Calculated properties

Formula	Symmetry	System	Functional	Result
h-boron nitride	P6₃/mmc	under uniaxial strain of -1.2% in the [112̄0] direction	rev-vdW-DF2	energy relative to the unstrained cell 3.479 meV/atom; uniaxial stress, positive in tension -10.29 GPa
Ga (gallium)	I4̄3d	under uniaxial strain of -3% in the [110] direction	PET-OMat-S (machine-learned potential)	energy relative to the unstrained cell -4.444 meV/atom; uniaxial stress, positive in tension -0.521 GPa
HgCdSSe	R3m	uniaxially strained by -1.5% along [0001], zero transverse strain	Stillinger-Weber (force field)	energy relative to the unstrained cell 1.897 meV/atom; uniaxial stress, positive in tension -1.546 GPa
ordered Mg₀.₂₅Zn₀.₇₅S	P4̄3m	under biaxial strain of -1% in the (111) plane	PET-MAD-S 1.6 (machine-learned potential)	energy relative to the unstrained cell 1.713 meV/atom; mean in-plane stress, positive in tension -1.395 GPa
BiSb₃SeTe₅	Cm	under biaxial strain of -3% in the (100) plane	SevenNet-0+D3(BJ) (machine-learned potential)	energy relative to the unstrained cell 9.319 meV/atom; mean in-plane stress, positive in tension -1.614 GPa
AlZnRe₂Mo₂	Cm	+3.6% biaxial strain in (100), no Poisson relaxation	PET-OMAD-S (machine-learned potential)	energy relative to the unstrained cell 55.08 meV/atom; mean in-plane stress, positive in tension 15.65 GPa
Ni₂B (dinickel boride)	I4/mcm	+2% biaxial strain in (100), no Poisson relaxation	PET-OMAD-S (machine-learned potential)	energy relative to the unstrained cell 11.63 meV/atom; mean in-plane stress, positive in tension 10.49 GPa
ordered Sn₀.₄Si₀.₆	Cm	under biaxial strain of -1% in the (001) plane	r²SCAN	energy relative to the unstrained cell 2.255 meV/atom; mean in-plane stress, positive in tension -1.402 GPa
SnZrBa₂O₆	P4/mmm	under uniaxial strain of +2% in the [110] direction	MACE-MPA-0 (machine-learned potential)	energy relative to the unstrained cell 3.868 meV/atom; uniaxial stress, positive in tension 4.001 GPa
CSi₉	I4̄	sheared by +1.5% between the [100] and [001] axes	r²SCAN	energy relative to the unstrained cell 1.238 meV/atom; shear stress 1.499 GPa
NbHfN₂	P4/mmm	under uniaxial strain of +2% in the [100] direction	PET-OMat-S (machine-learned potential)	energy relative to the unstrained cell 3.459 meV/atom; uniaxial stress, positive in tension 4.841 GPa
Rb2CaHfSe4	C2/m	+3.6% uniaxial strain along [100]	PET-MAD-S 1.6 (machine-learned potential)	energy relative to the unstrained cell 7.233 meV/atom; uniaxial stress, positive in tension 2.115 GPa